DFT results

Within DFT (PBEsol), B3NP2 (Imm2) is found to have a longest N–X distance (X = first-shell neighbor) of 1.726 Å.
ScYN₂ (C2/m) ((001)-plane biaxial strain: +3%) was studied in DFT (PBEsol), where its longest N–X distance (X = first-shell neighbor) equals 2.461 Å and its lattice strain perpendicular to the (001) planes equals -1.421 %.
Within DFT (PBE), NbTaAl₂N₄O₂ (P1) is found to have a longest N–X distance (X = first-shell neighbor) of 1.970 Å.
Within DFT (PBE), ordered Sc₀.₈₇₅In₀.₁₂₅N (P2/m) ([001] axis strained uniaxially by -2.4%) is found to have a longest N–X distance (X = first-shell neighbor) of 2.353 Å and an average transverse strain of 0.482 %.
boron nitride (Fmm2) (under an applied pressure of 4 GPa) was studied in rev-vdW-DF2, where its longest N–X distance (X = first-shell neighbor) equals 1.445 Å and its relative volume variation equals -7.701 %.
Al₃PN₂ (Cmc2₁) was studied in DFT (PBE), where its longest N–X distance (X = first-shell neighbor) equals 1.951 Å.
Within DFT (r2SCAN), ZrTaNbN3 (Imm2) is found to have a longest N–X distance (X = first-shell neighbor) of 2.391 Å.
Within DFT (LDA), Ge₂SiN₄ (Pm) ([010] axis strained uniaxially by +2%) is found to have a longest N–X distance (X = first-shell neighbor) of 1.857 Å and an average transverse strain of -0.412 %.
Within DFT (r2SCAN), Nb₅Hf₃C₂N₆ (Amm2) is found to have a longest N–X distance (X = first-shell neighbor) of 2.352 Å.
Within DFT (PBE), MoW₂N₃ (Amm2) ((010)-plane biaxial strain: -1.5%) is found to have a longest N–X distance (X = first-shell neighbor) of 2.200 Å and a lattice strain perpendicular to the (010) planes of 1.085 %.
Within DFT (PBEsol), Al₂InSc₂N₅ (Immm) is found to have a longest N–X distance (X = first-shell neighbor) of 2.274 Å.
Within DFT (r2SCAN), ordered Si₂.₇₅Ge₀.₂₅N₄ (P1) is found to have a longest N–X distance (X = first-shell neighbor) of 1.836 Å.
Within DFT (PBEsol), NbTi₂Hf₂N₅ (Cm) ([001] axis strained uniaxially by -1%) is found to have a longest N–X distance (X = first-shell neighbor) of 2.276 Å and an average transverse strain of 0.226 %.
Within DFT (PBE), Ta2NbCN2 (Pm) (+3% biaxial strain in the (100) plane) is found to have a longest N–X distance (X = first-shell neighbor) of 2.245 Å and a lattice strain perpendicular to the (100) planes of -2.051 %.
Within DFT (PBEsol), Al₄GaInN₆ (Cm) ([010] axis strained uniaxially by -2.25%) is found to have a longest N–X distance (X = first-shell neighbor) of 2.107 Å and an average transverse strain of 0.565 %.
ordered Mo₀.₃₇₅W₀.₆₂₅N (C2/m) ([001] axis strained uniaxially by -2.4%) was studied in DFT (PBE), where its longest N–X distance (X = first-shell neighbor) equals 2.195 Å and its average transverse strain equals 0.713 %.
Within DFT (r2SCAN), ZrV4N5 (Immm) (+1.2% uniaxial strain along [100]) is found to have a longest N–X distance (X = first-shell neighbor) of 2.265 Å and an average transverse strain of -0.311 %.
HfTi3N2 (Amm2) (-0.5% biaxial strain in the (010) plane) was studied in DFT (PBEsol), where its longest N–X distance (X = first-shell neighbor) equals 2.183 Å and its lattice strain perpendicular to the (010) planes equals 0.266 %.
SnZn₂GeN₄ (Pc) ([001] axis strained uniaxially by +0.75%) was studied in DFT (PBE), where its longest N–X distance (X = first-shell neighbor) equals 2.129 Å and its average transverse strain equals -0.193 %.
Within DFT (PBE), Ta3N5 (Cmcm) (+1.6% biaxial strain in the (001) plane) is found to have a longest N–X distance (X = first-shell neighbor) of 2.300 Å and a lattice strain perpendicular to the (001) planes of -1.139 %.
Within DFT (PBEsol), Al₇N₂P₃As₂ (Imm2) is found to have a longest N–X distance (X = first-shell neighbor) of 2.031 Å.
Within DFT (PBEsol), GaSc₂YN₄ (C2/m) ([001] axis strained uniaxially by -3.6%) is found to have a longest N–X distance (X = first-shell neighbor) of 2.686 Å and an average transverse strain of 1.284 %.
B₂NP (Cm) ([001] axis strained uniaxially by +1.2%) was studied in PBE+D3(BJ), where its longest N–X distance (X = first-shell neighbor) equals 1.546 Å and its average transverse strain equals -0.300 %.
orthorhombic ZnSiN2 (Pna21) was studied in DFT (PBEsol), where its longest N–X distance (X = first-shell neighbor) equals 1.756 Å.
SnMg₄GeSi₂N₈ (P1) was studied in DFT (PBEsol), where its longest N–X distance (X = first-shell neighbor) equals 2.114 Å.
Mo₅TaN₆ (C2/m) ([010] axis strained uniaxially by +2.4%) was studied in DFT (PBEsol), where its longest N–X distance (X = first-shell neighbor) equals 2.211 Å and its average transverse strain equals -0.632 %.
ordered Ge₀.₅Si₂.₅N₄ (Pm) ((001)-plane biaxial strain: -2%) was studied in DFT (r2SCAN), where its longest N–X distance (X = first-shell neighbor) equals 1.818 Å and its lattice strain perpendicular to the (001) planes equals 1.399 %.
HfTiN (Pmn21) (-0.8% uniaxial strain along [010]) was studied in DFT (r2SCAN), where its longest N–X distance (X = first-shell neighbor) equals 2.217 Å and its average transverse strain equals 0.341 %.
Within DFT (r2SCAN), Sc3Ga2AlN6 (Cm) (at 4 GPa) is found to have a longest N–X distance (X = first-shell neighbor) of 2.144 Å and a relative volume variation of -2.639 %.
Within DFT (PBE), Y2Sc4AlN7 (Imm2) (+1% uniaxial strain along [100]) is found to have a longest N–X distance (X = first-shell neighbor) of 2.399 Å and an average transverse strain of -0.188 %.
HfZrVN3 (Imm2) (+2% biaxial strain in the (001) plane) was studied in DFT (PBEsol), where its longest N–X distance (X = first-shell neighbor) equals 2.265 Å and its lattice strain perpendicular to the (001) planes equals -1.450 %.
NbBiZn₂N₄ (Pm) ((010)-plane biaxial strain: -0.75%) was studied in DFT (PBEsol), where its longest N–X distance (X = first-shell neighbor) equals 2.373 Å and its lattice strain perpendicular to the (010) planes equals 0.476 %.